Calculated properties

According to PBE, Pb3Zr2TiO9 [Amm2, orthorhombic] (at 6 GPa) (remark: doubtful) has a CBM effective mass of 1.71 m₀.
According to PBE+D3(BJ), cinnabar-type mercury selenide (+2.25% biaxial strain in the (0001) plane, other dimensions held) has a strain energy of 4.062 meV/atom and a mean in-plane normal stress in the tension-positive convention of 1.024 GPa.